Simulation summary

1. hexagonal BaCuSb (P63/mmc): r2SCAN+rVV10 plasma frequency 0.78 eV, rms Fermi velocity 3.29 ×10⁵ m/s, resistivity times mean free path 297 ×10⁻¹⁶ Ω m², lowest plasma frequency 0.48 eV, highest plasma frequency 0.90 eV, resistivity times mean free path along best axis 242 ×10⁻¹⁶ Ω m²